Calculated properties

L12 Ag$_{3}$In, Ge-on-Ag substitution, 1 in 24 by r2SCAN+D3(BJ) → density of states within about 0.4 eV of the Fermi energy 0.288 states/eV per atom
AgTl$_{2}$CrCl$_{6}$ [C2/m], In-on-Tl substitution, 1 in 8 by r2SCAN → M$_{tot}$ per cell 12 μB, largest atomic spin magnetic moment 2.839 μB
Zr3O, (10-10) film, about 8 Å thick, with N for the outermost O by PBEsol → density of states within about 0.2 eV of the Fermi energy 0.862 states/eV per atom
SrZnF$_{4}$ [C2/c], Lu-on-Sr substitution, 1 in 4 by MACE-MPA-0 (machine-learned potential) → ΔE$_{sub}$ -0.79 eV
LiSrCuF$_{6}$ [P312], neutral vacant F site, 27-atom cell by PBEsol → calculated HOMO-LUMO gap 0.037 eV
V$_{5}$Sn [Cmmm], (100) surface plane, 4.3 Å film by r2SCAN+D3(BJ) → calculated E$_{gap}$ 0.00 eV
MgLaIrGe$_{2}$ [I$\bar{4}$m2], (100) surface plane, 8.3 Å film by optB86b-vdW → work function 3.59 eV
Ba$_{2}$PbB$_{6}$O$_{12}$ [R$\bar{3}$] by HSE06 → calculated largest energy gap near the Fermi level 5.372 eV, calculated HOMO-LUMO gap 5.372 eV
TiVSi4 [C2/m], (001) surface, 7.1 Å film by LDA (remark: doubtful: it includes the strain energy of another functional's geometry) → surface formation energy 1.74 J m⁻²
1T-niobium disulphide, Pd-on-Nb substitution, 1 in 9 by HSE06+D3(BJ) → density of states within about 0.4 eV of the Fermi energy 0.348 states/eV per atom
Ba$_{4}$Ru$_{4}$AsP$_{3}$ [I4mm] by BEEF-vdW → density of states within about 0.4 eV of the Fermi energy 0.617 states/eV per atom
NbWMoS$_{6}$ [P3m1], neutral Nb on the Mo site, 36-atom cell by rev-vdW-DF2 → density of states within about 0.4 eV of the Fermi energy 0.348 states/eV per atom
cobalt diselenide [Fd$\bar{3}$m], (001) surface plane, 4.8 Å film by PBEsol → surface formation energy 0.41 J m⁻²
CaFePN [P4/nmm], (100) surface plane, 7.3 Å film by PBEsol → net spin moment 0.11 Bohr magnetons per atom
HfCoSn [P$\bar{6}$2c], neutral Sn on the Co site (10-fold site), 36-atom cell, from the pure elements by SevenNet-0 (machine-learned potential) → defect formation energy 1.40 eV
Ti$_{4}$Co$_{7}$Ge$_{3}$Si$_{3}$ [R3m], neutral vacant Ti site (12-fold site), 34-atom cell, from the pure elements by HSE06 (remark: doubtful: it includes the strain energy of another functional's geometry) → defect formation energy 2.90 eV